formula & symmetry & system & theory & remark & result \\
\hline
wurtzite SiGe & P63mc, hexagonal & +2.4% biaxial strain in the (0001) plane & GFN1-xTB (tight binding) & - & energy relative to the unstrained cell 12.79 meV/atom; mean in-plane stress, positive in tension 3.515 GPa \\
NiAgSi4 & P4/mmm, tetragonal & -1% biaxial strain in the (001) plane & DFT-PBEsol & - & density of states within about 0.2 eV of the Fermi level 0.374 states/eV per atom; energy relative to the unstrained cell 1.336 meV/atom; mean in-plane stress, positive in tension -1.145 GPa \\
HfTiGeSi3 & C2, monoclinic & +0.5% uniaxial strain along [100] & DFT-PBEsol & - & density of states within about 0.2 eV of the Fermi level 0.344 states/eV per atom; energy relative to the unstrained cell 0.336 meV/atom; uniaxial stress, positive in tension 1.313 GPa \\
TiO2 & Pnma, orthorhombic & - & GFN1-xTB (tight binding) & doubtful: it relaxed to a cell whose proportions differ from the given one's by over 8% & energy relative to the C2/m structure 132.5 meV/atom \\